[DD-r2SCAN] β-Si3N4 (P63/m), Al on Si's site next to C on Si's site, net spin 1 μB at charge 0 and 0 μB at charge -1, in a metastable form at charge 0: transition level above valence band (0/-1) = 1.45 eV, transition level below conduction band (0/-1) = 5.50 eV